At the LAK on r²SCAN geometries level, an O atom (bonded to 1 In, 1 Ga and 1 Zn; 3.07 Å from the defect) at an O vacancy (charge 0; the missing O was bonded to 1 Ga and 3 Zn; nearest metals Ga at 1.5 Å, Zn at 1.5 Å, Zn at 2.6 Å, Zn at 2.7 Å and Ga at 3.6 Å) in amorphous InGaZnO4 (remark: such values missed their lab check; a learned potential made the glass) shows a ¹⁷O quadrupole coupling constant (C_Q) of 4.71 MHz.